- ZrGa2-type TiAl<sub>2</sub>, Si<sub>Al</sub> center (site 1 of 3), sublattice concentration 1/24: PET-MAD-S 1.6 (machine-learned potential) ΔE<sub>sub</sub> -0.03 eV
- Ta<sub>2</sub>W in Cmcm: r2SCAN+SOC D(E) averaged from about 0.2 eV below to about 0.2 eV above E<sub>F</sub> 0.823 states/eV per atom
- ScZn<sub>2</sub>SbO<sub>6</sub> in R3, Bi<sub>Sb</sub> center, sublattice concentration 1/4: HSE06 calculated largest energy gap near the Fermi level 3.715 eV, calculated energy of the lowest unoccupied state relative to the highest occupied state 3.715 eV
- Ni5O8 in C2/m, (100) surface, 13.5 Å film: PBEsol+DMFT (remark: not the ground state) largest lasting magnetic moment of any d shell in the paramagnetic regime 1.836 μB, max. d-shell μ<sub>inst</sub> 1.919 μB
- K<sub>2</sub>NaTlI<sub>4</sub> in P2/m, Te<sub>I</sub> center (next to 3 K, 2 Na and 1 Tl), sublattice concentration 1/16: HSE06 lattice parameter a 8.548 Å, cell length b 4.931 Å, c 8.529 Å, average distance from the dopant site to its 6 nearest neighbors 3.431 Å, ΔV<sub>atom</sub>/V<sub>atom</sub> -0.742 %
- PbN3Br in Pnma: r2SCAN lattice parameter a 7.946 Å, cell length b 4.262 Å, c 11.27 Å, density 5.730 g cm⁻³, mean nearest-neighbour (NN) spacing 1.832 Å, separation of the closest pair of atoms 1.154 Å
- Na<sub>2</sub>MgAlF<sub>7</sub> weberite, Cl<sub>F</sub> center (next to 1 Al), sublattice concentration 1/28: HSE06 ΔE<sub>sub</sub> 2.68 eV
- RhSn2 in I4/mcm: LDA D(E) averaged from about 0.4 eV below to about 0.4 eV above E<sub>F</sub> 0.390 states/eV per atom